Calculated properties

| crystal | space group | case | functional | remark | result |
|---|---|---|---|---|---|
| β-Sn | I4$_1$/amd | -3% biaxial strain in the (001) plane | TPSS | - | average DOS within approximately ±0.2 eV of the Fermi level 0.441 states/eV per atom; mean Fermi velocity ⟨v$_F$⟩ 12.83 10⁵ m/s; energy difference ΔE with respect to the unstrained lattice 20.58 meV per atom; average of the two in-plane principal stresses (tension taken as positive) -4.238 GPa |
| ordered CdSe$_{0.5}$Te$_{0.5}$ | R3m | - | Stillinger-Weber (force field) | without LO-TO splitting | top zone-centre optical mode 242 1/cm |